First-principles data

[OFR2] Ta-Co compound Ta₄Co₃ in P6/mmm, neutral boron in an interstitial position (Bᵢ), supercell of 28 atoms, under cobalt-rich conditions (remark: doubtful: it includes the strain energy of another functional's geometry): defect formation enthalpy ΔHf = 0.23 eV
[HSE06] In₃N₂As in Cm, neutral vacant indium site (Va_In) (site 4 of 6), 36-atom supercell, elemental reference states (remark: doubtful: it includes the strain energy of another functional's geometry): defect formation enthalpy ΔHf = 5.41 eV
[r2SCAN+D3(BJ)+SOC] Hf₃MoC₂Si₂ in P3m1, neutral vacant carbon site (Va_C) (next to 3 Hf and 3 Mo), 32-atom supercell, elemental reference states (remark: doubtful: it includes the strain energy of another functional's geometry): defect formation enthalpy ΔHf = 2.13 eV
[PBEsol] Ca3Mg2Ag in C2/m, neutral Ag-on-Mg antisite (next to 4 Ag, 8 Ca and 2 Mg), 36-atom cell, from the pure elements: defect formation enthalpy ΔHf = -0.46 eV
[SevenNet-l3i5 (machine-learned potential)] CuHgF5 in P-1, neutral F vacancy (next to 2 Cu), 28-atom cell, from the pure elements (remark: doubtful): defect formation enthalpy ΔHf = 1.04 eV
[HSE06] FrAg₂CuSe₂ (francium silver copper selenide) in C2/m, neutral silver antisite on the copper site (Ag_Cu), 24-atom supercell, elemental reference states (remark: doubtful: it includes the strain energy of another functional's geometry): defect formation enthalpy ΔHf = 0.25 eV
[r2SCAN] Cd₂Zn₄SeTe₅ in P3m1, neutral vacant cadmium site (Va_Cd) (site 1 of 2), 36-atom supercell, elemental reference states: defect formation enthalpy ΔHf = 2.29 eV
[r2SCAN+SOC] Ag2Cu2Al3 in R3m, neutral Cu vacancy (next to 6 Al and 6 Cu), 28-atom cell, from the pure elements (remark: doubtful: it includes the strain energy of another functional's geometry): defect formation enthalpy ΔHf = 0.89 eV
[r2SCAN] La₂MnRh₄Ge₃ (lanthanum manganese rhodium germanide) in P4̄m2, neutral manganese antisite on the lanthanum site (Mn_La), 30-atom supercell, elemental reference states (remark: not the ground state): defect formation enthalpy ΔHf = 2.99 eV
[SevenNet-l3i5 (machine-learned potential)] Ti-V-Au compound Ti₅VAu₂ in P4̄m2, neutral gold antisite on the vanadium site (Au_V), 32-atom supercell, elemental reference states: defect formation enthalpy ΔHf = -0.73 eV
[PBEsol] hexagonal lutetium trihydride, neutral oxygen in an interstitial position (Oᵢ), supercell of 24 atoms, under hydrogen-rich conditions: defect formation enthalpy ΔHf = -2.98 eV
[HSE06] TlCuF₃ (thallium copper fluoride) in I4/mcm, neutral vacant copper site (Va_Cu), 30-atom supercell, elemental reference states (remark: doubtful: it includes the strain energy of another functional's geometry): defect formation enthalpy ΔHf = 2.06 eV